Calculated properties

freestanding ZrO2 membrane with (100) faces and 6 cation layers, derived from the monoclinic P21/c polymorph, with 1 HCl taken up on each face per 28 Å² cell; one-shot HSE06 on r2SCAN+rVV10 orbitals and geometries (remark: not checked against measurements; sensitive to the arrangement of H; the k-mesh can miss a band edge); electron affinity from the bulk CBM, averaged over both surfaces: 4.11 eV
a free-standing (100) film of 6 cation layers cut from polar orthorhombic (Pca21) Hf0.5Zr0.5O2, polar axis c, Hf and Zr in alternate planes, with 1 × (O replaced by NH) on each face per 26 Å² cell; one-shot HSE06 on r2SCAN+rVV10 orbitals and geometries (remark: not checked against measurements; sensitive to the arrangement of H; the k-mesh can miss a band edge); EA (bulk band edge, positive polar face): 1.77 eV; electron affinity from the bulk CBM at the negative polar surface: 1.98 eV
unsupported 6-cation-layer (001) slab cleaved from ferroelectric o-HfO2 (Pca21), polar axis c, with 4 H2O taken up on each face and 1 × (H⁺ taken off on the positive face and H⁺ added on the negative face) per 26 Å² cell; r2SCAN+rVV10 (remark: not checked against measurements; some molecules are loosely bound and turn easily; sensitive to the arrangement of H; the k-mesh can miss a band edge); EA (bulk band edge, positive polar face): 1.61 eV; electron affinity from the bulk CBM at the negative polar surface: 1.66 eV